First-principles data

Mg5ZnO6 [C2/m], (100) surface, 6.4 Å film
functional: DFT-PBE
ionization potential: 5.08 eV